DFT results

LiAl4O5(OH)3 (Cm) / HSE / theoretical VBM–CBM gap 7.69 eV